## Ni2Zn3Ge [Fd-3m], r2SCAN structure
r²SCAN + Boltzmann transport with a constant mean free path results
remark: this method missed its lab check
apparent Hall density at T = 295 K based on the magnitude of the average RH: 2.72 ×10²² cm⁻³
μH/λ at 295 K (mean free path λ in nm): 1.74 cm²/Vs

## bare Ta(110), ordered monolayer of the phosphonic acid C12H27O3P (R-PO(OH)2 → RPO3H* + ½ H2, R = dodecyl), 5.21 molecules per nm², 2 per cell
optB88-vdW on rev-vdW-DF2 geometries results
remark: this kind of calculation missed its lab check; such changes were mostly too negative; noisy by about 0.05 eV
work function change upon coating: -2.69 eV

## gas-phase reaction cyclo[CHCHCHCHCHCHCHCH] → cyclo[CCHCHCCHCHCHCH] + H2
rev-vdW-DF2//PBE0-D3(BJ) results
remark: not checked against measurements
reaction enthalpy at 298 K: 249.4 kJ mol⁻¹

## InGaZnO4 (R3m) containing 1.4×10²¹ cm⁻³ of Ti_In defects (11.1% of In sites), non-SOC calculation, crystal with distinct Ga and Zn layers, ordered array of charge-neutral dopants, undoped lattice constants from r2SCAN
TASK on r²SCAN geometries results
remark: not checked against measurements; dopant states pin the Fermi level, so the carrier count is an estimate
Fermi level position above the CBM: 0.539 eV

## the aqueous cleavage of the Si-O bond of SiH(OH)2-OSiH3 (a cluster model of hydrogen silsesquioxane) by water, 3 further explicit waters, in pure water, associative path
ωB97M-V/SMD//B3LYP-D4 results
remark: this method missed its lab check
Eel(reactant complex) − Eel(separated reactants): -39.5 kJ mol⁻¹
electronic energy change from the isolated reactants to the first TS (silicon–oxygen bond formation and 2 hydrogen transfers): 25.8 kJ mol⁻¹
electronic energy of the intermediate (IM, adduct) relative to the separated-reactant asymptote: 21.1 kJ mol⁻¹
E_elec(TS2, Si–O breaking and H transfer) − E_elec(separated reactants): 22.6 kJ mol⁻¹
electronic energy of the post-reaction complex with respect to the separated reactants: -26.9 kJ mol⁻¹

## Pd3Pb2Te2 [Pmmn], r2SCAN structure, axes a < c < b
LAK results
specific Sharvin conductance, (001) plane: 0.155 ×10¹⁵ S/m²
specific Sharvin conductance, (100) plane: 0.230 ×10¹⁵ S/m²
specific Sharvin conductance, (010) plane: 0.230 ×10¹⁵ S/m²
specific Sharvin conductance, (110) plane: 0.237 ×10¹⁵ S/m²
specific Sharvin conductance, (101) plane: 0.203 ×10¹⁵ S/m²
specific Sharvin conductance, (011) plane: 0.205 ×10¹⁵ S/m²

## reaction SnCl2(thf)(g) + e⁻ → SnCl(thf)(g) + Cl⁻(g), thf: tetrahydrofuran
PBE0-D3(BJ)//ωB97X-D3(BJ) results
remark: not checked against measurements
0 K thermochemical threshold energy: 0.58 eV

## Ir [Fm-3m], free-standing 1.16 nm thick (100) film, 6 atomic layers, with 6.7 N atoms/nm² adsorbed in an ordered layer on the top face
PBEsol + non-self-consistent spin-orbit coupling on rescaled r²SCAN geometries results
N(EF) per atom of the conductor: 1.17 states/(eV atom)

## amorphous-phase SiO2, one H2O molecule, energetically preferred site in one glass model, centered 2.75 Å from the nearest atom of the unperturbed network, closest approach H–O at 1.89 Å, guest at rest
r²SCAN+rVV10 results
remark: a learned potential made the glass
maximum guest harmonic frequency in the frozen-host approximation: 3810 cm^-1
2nd highest harmonic normal-mode frequency of the gas species with the glass network fixed: 3710 cm^-1
3rd highest harmonic normal-mode frequency of the gas species with the glass network fixed: 1630 cm^-1
4th highest harmonic frequency from the guest-only partial Hessian: 440 cm^-1
5th highest harmonic frequency from the guest-only partial Hessian: 410 cm^-1
6th highest harmonic frequency from the guest-only partial Hessian: 370 cm^-1

## clean CoSi2(111) surface with Si–Co–Si trilayer termination, surface Co atom (bonded to 7 Si, and to I of the adsorbate; 0.5 Å below the adsorbate-free surface's top heavy atom) beside reacted HI (split into I (on Co and Si) and H (on Co)), 0.91 nm⁻² coverage
PBEsol ΔSCF on r²SCAN+rVV10 geometries results
remark: its lab check passed, but had no case like this; other products may be lower
Co 2p3/2 BE shift from the substrate signal: -0.27 eV

## Ga2O3 with an amorphous structure, Ga atom (bonded to 5 O; 3.48 Å from the defect) at an O vacancy holding one H (charge +1; as H on metal; the missing O was bonded to 3 Ga; nearest metals Ga at 1.7 Å, Ga at 1.9 Å, Ga at 2.5 Å, Ga at 3.1 Å and Ga at 3.5 Å)
r²SCAN results
remark: such values missed their lab check; a learned potential made the glass
⁷¹Ga quadrupolar coupling constant C_Q: -14.7 MHz
EFG tensor asymmetry: 0.34

## SiF3(ads) → SiF2(ads) + F(ads) on Si-terminated TaSi2(10-12)
rev-vdW-DF2 results
remark: this method missed its lab check; the top lies below the separated reactants or products
reaction barrier measured from the adsorbed reactant: 0.22 eV